According to SevenNet-0 (machine-learned potential), InGa2AlO6 (R3) has a bulk elastic modulus of 182 GPa.
At the GGA-PBE level, AlCr$_4$CuTe$_8$ (No. 216) (uniaxially strained by +2.4% along [110]) shows a largest on-site spin moment of 2.982 μB, a strain energy of 2.742 meV per atom and a uniaxial stress (+ tensile, − compressive) of 1.421 GPa.
At the HSE06 hybrid DFT level, GaN$_6$Sc$_5$ (No. 187) (uniaxially strained by +3% along [0001]) shows a calculated band gap E$_g$ of 2.09 eV.
According to HSE06@PBE, PbSiCTe (R3m) (at 2 GPa) has a calculated band gap E$_g$ of 0.50 eV.
According to GGA-PBE, Al$_6$As$_3$PSb$_2$ (No. 8) has an a of 17.98 Å, a cell length b of 4.143 Å, a lattice parameter c of 8.305 Å, a density of 3.646 g cm⁻³, a ⟨d$_{NN}$⟩ of 2.489 Å and a conventional-cell β of 103.3 deg.
According to GGA-PBEsol, Cd5SSe4 (I-4m2) has a volume of 27.5 Å³/atom.
At the GGA-PBEsol level, ordered In$_{0.2}$Ga$_{0.8}$P$_{0.2}$Sb$_{0.8}$ (No. 160) shows a formation energy from the elements of -0.09 eV per atom.
According to SevenNet-l3i5 (machine-learned potential), Sc3GaN4 (R-3m) has a volume of 11.1 Å³/atom.